{"formula": "substitutional Si on the Al site at the Σ3 (112)[1-10] symmetric tilt grain boundary of CsCl-type RuAl", "case": "solute coverage of one atom per 0.87 nm²", "xc": "r2SCAN", "remark": "not checked against measurements; the host has moments that may be an artifact", "impurity segregation energy at the most favourable site with respect to a substitutional lattice site in bulk RuAl (negative = exothermic) [eV]": 0.09}